First-principles data

When an O atom (bonded to 1 In, 1 Ga and 2 Zn; to 1 Ga and 2 Zn without the defect; 3.94 Å from the defect) at an O vacancy (charge 0; the missing O was bonded to 3 Ga; nearest metals Ga at 1.7 Å, Ga at 1.9 Å, Ga at 2.4 Å, Ga at 2.8 Å and Zn at 3.3 Å) in amorphous InGaZnO4 (cooled at 3 K/ps) is calculated with r²SCAN (remark: not checked against measurements; a learned potential made the glass; with the core hole its sign may differ), the initial-state O 1s core-level binding energy shift relative to the O average in the defect-free film is -0.41 eV and the initial-state O 1s core-level binding energy shift relative to the same atom in the defect-free structure is -0.14 eV.